Computed values

We ran DFT-LDA on GeBi₂Sb₂Te₇ in P3̄m1 and found that its cell volume per atom is 30.6 A^3/atom.
We ran r²SCAN on 4H-zinc(II) sulfide in P6₃mc (P63mc before relaxation) (remark: doubtful: it includes the strain energy of another functional's geometry) and found that its ΔE relative to R3m (form 1) is 0.67 meV/atom.
When 1T-niobium diselenide ((0001) plane strained biaxially by -0.5%) is calculated with PBE+D3(BJ), the average DOS within approximately ±0.2 eV of the Fermi level is 0.533 states/eV per atom, the mean Fermi velocity ⟨v_F⟩ is 5.309 10⁵ m/s, the E_strain is 0.600 meV/atom and the average of the two in-plane principal stresses (tension taken as positive) is -0.878 GPa.
When AlB₂P₂Sb in P3m1 (at a pressure of 10 GPa) is calculated with PET-OMat-S+D3(BJ) (machine-learned potential), the cell volume per atom is 15.2 A^3/atom.
When magnesium phosphide in P3̄m1 is calculated with PW91, the electron band mass is 0.34 mₑ.
We ran r2SCAN+rVV10 on GeSc₄Te₇ in P3̄m1 and found that its bulk elastic modulus is 32 GPa.
When Li₂RhScO₄ in P3̄m1 is calculated with HSE, the calculated direct band gap is 3.256 eV.
We ran PBE+D3(BJ) on lead monoxide in Pmn2₁ (remark: doubtful) and found that its lattice parameter b is 5.950 Å, its length of lattice vector c is 3.593 Å and its mean Pb-site bond distance (CN = 3) is 2.345 Å.
We ran SevenNet-0+D3(BJ) (machine-learned potential) on Li2GaAlO4 in C2221 and found that its bulk elastic modulus is 92 GPa.
We ran r²SCAN on KLiSnN2 in P-4m2 and found that its cell volume per atom is 17.1 A^3/atom.
We ran PET-MAD-S 1.6 (machine-learned potential) on Sr₄Cl₅F₃ in P4̄3m (remark: without LO-TO splitting) and found that its highest-frequency Γ mode without LO–TO splitting is 248 cm⁻¹.
We ran rSCAN on In8P3As5 in Pm (+2% biaxial strain in the (001) plane) and found that its calculated band gap E_g is 0.15 eV.
We ran PET-OMat-S (machine-learned potential) on KYBiTaO₆ in P4mm and found that its lowest optical-branch frequency at the BZ center (negative for an imaginary mode) is -110.9 cm⁻¹.
We ran DFT-LDA on cubic spinel germanium(IV) nitride (under biaxial strain of +2% in the (111) plane, other dimensions fixed) and found that its mean NN distance is 1.940 Å, its d_min(Ge–first shell) is 1.899 Å and its d_max from Ge to its first coordination shell is 2.008 Å.
We ran GGA-PBEsol on ordered YSc₀.₅In₀.₅N₂ in R3m and found that its θ_D^el is 583.6 K.
When TiHfCN in P4/mmm ((001) plane strained biaxially by +2%) is calculated with GGA-PBE, the average DOS within approximately ±0.2 eV of the Fermi level is 0.320 states/eV per atom, the mean Fermi velocity ⟨v_F⟩ is 6.280 10⁵ m/s, the E_strain is 14.59 meV/atom and the average of the two in-plane principal stresses (tension taken as positive) is 10.05 GPa.